At the rev-vdW-DF2 level, AlF₃* on Mo(321) shows a minimum adsorbate–surface Al–Mo distance of 2.76 angstrom, a minimum adsorbate–surface F–Mo distance of 2.16 angstrom and a longest Al-F bond length in the adsorbate of 1.81 angstrom.